Calculated properties

Task: estimate the r2SCAN result for SrAuZn2In (Imm2).
Answer: main component V_zz of the EFG tensor at Sr 3.81 ×10²¹ V/m², EFG asymmetry (Sr) 0.08, magnitude of the Sr quadrupole coupling constant 28.1 MHz, highest-frequency Sr NQR line 4.69 MHz, main component V_zz of the EFG tensor at In -5.54 ×10²¹ V/m² and EFG asymmetry (In) 0.54

Task: estimate the r2SCAN+U result for SmFe3(BO3)4 (R32).
Answer: main component V_zz of the EFG tensor at Fe -1.60 ×10²¹ V/m² and EFG asymmetry (Fe) 0.03

Task: estimate the r2SCAN result for LaAg4 (I4/mmm).
Answer: main component V_zz of the EFG tensor at La -8.42 ×10²¹ V/m², EFG asymmetry (La) 0.00, magnitude of the La quadrupole coupling constant 41.9 MHz, highest-frequency La NQR line 8.98 MHz, main component V_zz of the EFG tensor at Ag 4.61 ×10²¹ V/m² and EFG asymmetry (Ag) 0.74

Task: estimate the r2SCAN+rVV10 result for BaAuSb (I41md).
Answer: main component V_zz of the EFG tensor at Ba 3.82 ×10²¹ V/m², EFG asymmetry (Ba) 0.99, magnitude of the Ba quadrupole coupling constant 21.8 MHz, highest-frequency Ba NQR line 12.5 MHz, main component V_zz of the EFG tensor at Sb -26.5 ×10²¹ V/m² and EFG asymmetry (Sb) 0.13

Q: What does r2SCAN+rVV10 give for ordered Ba0.5Ca0.5SnCl4 (P-1)?
A: The main component V_zz of the EFG tensor at Ba is -8.58 ×10²¹ V/m², the EFG asymmetry (Ba) is 1, the magnitude of the Ba quadrupole coupling constant is 48.9 MHz, the highest-frequency Ba NQR line is 28.2 MHz, the main component V_zz of the EFG tensor at Ca is -1.20 ×10²¹ V/m² and the EFG asymmetry (Ca) is 0.38.

Task: estimate the r2SCAN result for ScPd5Ge (P4/mmm).
Answer: main component V_zz of the EFG tensor at Sc -0.89 ×10²¹ V/m², EFG asymmetry (Sc) 0.00, magnitude of the Sc quadrupole coupling constant 4.71 MHz, highest-frequency Sc NQR line 1.01 MHz, main component V_zz of the EFG tensor at Ge 0.09 ×10²¹ V/m² and EFG asymmetry (Ge) 0.00

Q: What does r2SCAN give for Ti5As3N (P63/mcm)?
A: The main component V_zz of the EFG tensor at As is 11.0 ×10²¹ V/m², the EFG asymmetry (As) is 0.72, the magnitude of the As quadrupole coupling constant is 82.4 MHz, the highest-frequency As NQR line is 44.7 MHz, the main component V_zz of the EFG tensor at N is -0.76 ×10²¹ V/m² and the EFG asymmetry (N) is 0.00.

Q: What does r2SCAN+U give for Zn2NiWO6 (P2_1/c)?
A: The main component V_zz of the EFG tensor at Zn is -4.48 ×10²¹ V/m², the EFG asymmetry (Zn) is 0.36, the magnitude of the Zn quadrupole coupling constant is 13.2 MHz, the highest-frequency Zn NQR line is 3.87 MHz, the main component V_zz of the EFG tensor at Ni is -4.82 ×10²¹ V/m² and the EFG asymmetry (Ni) is 0.14.

Q: What does r2SCAN+rVV10 give for KSbOSe (Cc)?
A: The main component V_zz of the EFG tensor at Se is 30.5 ×10²¹ V/m² and the EFG asymmetry (Se) is 0.41.

Q: What does r2SCAN give for Ir3PdGe4 (Pm)?
A: The main component V_zz of the EFG tensor at Pd is 7.47 ×10²¹ V/m², the EFG asymmetry (Pd) is 0.80, the magnitude of the Pd quadrupole coupling constant is 119 MHz and the highest-frequency Pd NQR line is 32.6 MHz.

Task: estimate the r2SCAN result for ordered V2Ge0.5Si0.5C (P-6m2).
Answer: main component V_zz of the EFG tensor at C 0.01 ×10²¹ V/m²

Q: What does r2SCAN give for Y4Ni3Al (Pmm2)?
A: The main component V_zz of the EFG tensor at Al is 2.41 ×10²¹ V/m², the EFG asymmetry (Al) is 0.26, the magnitude of the Al quadrupole coupling constant is 8.55 MHz and the highest-frequency Al NQR line is 2.53 MHz.

Task: estimate the r2SCAN result for MnNiAl2 (P4/mmm).
Answer: main component V_zz of the EFG tensor at Mn 4.14 ×10²¹ V/m², EFG asymmetry (Mn) 0.00, magnitude of the Mn quadrupole coupling constant 33.0 MHz, highest-frequency Mn NQR line 9.91 MHz, main component V_zz of the EFG tensor at Ni 1.39 ×10²¹ V/m² and EFG asymmetry (Ni) 0.00

Q: What does r2SCAN give for HfNbN2 (Pbcm)?
A: The main component V_zz of the EFG tensor at Hf is 2.11 ×10²¹ V/m², the EFG asymmetry (Hf) is 0.29, the magnitude of the Hf quadrupole coupling constant is 172 MHz, the highest-frequency Hf NQR line is 36.6 MHz, the main component V_zz of the EFG tensor at Nb is -1.19 ×10²¹ V/m² and the EFG asymmetry (Nb) is 0.01.

Q: What does r2SCAN give for Y2Ni5Zn12 (R-3m)?
A: The main component V_zz of the EFG tensor at Y is 0.34 ×10²¹ V/m² and the EFG asymmetry (Y) is 0.00.

Task: estimate the r2SCAN result for Sc2MnGe2 (P4/mbm).
Answer: main component V_zz of the EFG tensor at Sc 0.73 ×10²¹ V/m², EFG asymmetry (Sc) 0.62, magnitude of the Sc quadrupole coupling constant 3.89 MHz, highest-frequency Sc NQR line 0.800 MHz, main component V_zz of the EFG tensor at Mn 3.53 ×10²¹ V/m² and EFG asymmetry (Mn) 0.00

Q: What does r2SCAN+rVV10 give for RbSnSeS2 (P-1)?
A: The main component V_zz of the EFG tensor at Se is 49.1 ×10²¹ V/m² and the EFG asymmetry (Se) is 0.98.

Q: What does r2SCAN+rVV10 give for chalcopyrite MgSnAs2 (I-42d)?
A: The main component V_zz of the EFG tensor at As is -21.0 ×10²¹ V/m², the EFG asymmetry (As) is 0.68, the magnitude of the As quadrupole coupling constant is 158 MHz and the highest-frequency As NQR line is 84.8 MHz.

Q: What does r2SCAN+U give for Ag2Ni(BO3)2 (C2/m)?
A: The main component V_zz of the EFG tensor at B is 2.64 ×10²¹ V/m², the EFG asymmetry (B) is 0.08, the magnitude of the B quadrupole coupling constant is 2.59 MHz and the highest-frequency B NQR line is 1.30 MHz.

Q: What does r2SCAN give for Y2CuIn (P4/mmm)?
A: The main component V_zz of the EFG tensor at Y is 0.25 ×10²¹ V/m², the EFG asymmetry (Y) is 0.00, the main component V_zz of the EFG tensor at Cu is 1.55 ×10²¹ V/m², the EFG asymmetry (Cu) is 0.00, the magnitude of the Cu quadrupole coupling constant is 8.24 MHz and the highest-frequency Cu NQR line is 4.12 MHz.

Task: estimate the r2SCAN result for SrCa2MgNi (P4/mmm).
Answer: main component V_zz of the EFG tensor at Sr -0.73 ×10²¹ V/m², EFG asymmetry (Sr) 0.00, magnitude of the Sr quadrupole coupling constant 5.39 MHz, highest-frequency Sr NQR line 0.898 MHz, main component V_zz of the EFG tensor at Ca -3.29 ×10²¹ V/m² and EFG asymmetry (Ca) 0.11

Task: estimate the r2SCAN result for Ag6Si2O7 (silver pyrosilicate) (P2/c).
Answer: main component V_zz of the EFG tensor at Si 1.90 ×10²¹ V/m² and EFG asymmetry (Si) 0.67

Q: What does r2SCAN+rVV10 give for Sr2CaP2 (Ibam)?
A: The main component V_zz of the EFG tensor at Sr is -7.14 ×10²¹ V/m², the EFG asymmetry (Sr) is 0.08, the magnitude of the Sr quadrupole coupling constant is 52.6 MHz, the highest-frequency Sr NQR line is 8.77 MHz, the main component V_zz of the EFG tensor at Ca is 2.23 ×10²¹ V/m² and the EFG asymmetry (Ca) is 1.

Task: estimate the r2SCAN result for BiBO3 (R-3c).
Answer: main component V_zz of the EFG tensor at Bi -3.85 ×10²¹ V/m², EFG asymmetry (Bi) 0.00, magnitude of the Bi quadrupole coupling constant 39.3 MHz, highest-frequency Bi NQR line 6.55 MHz, main component V_zz of the EFG tensor at B 3.06 ×10²¹ V/m² and EFG asymmetry (B) 0.00